First-principles data

| formula | space group | system | theory | tensile surface stress averaged over directions [N/m] |
|---|---|---|---|---|
| VPd2 | Immm | (001) surface, ending in Pd over V | r2SCAN meta-GGA | 2.6 |
| Mn₂VO₇P | #8 | (010)-oriented surface, terminated by Mn over O | r2SCAN+U | 0.0 |